DFT results

Q: What does GW (G0W0@HSE06) give for AgCdAlTe3 (space group Cm) (-0.8% biaxial strain in the (001) plane)?
A: The computed band-gap energy is 1.61 eV.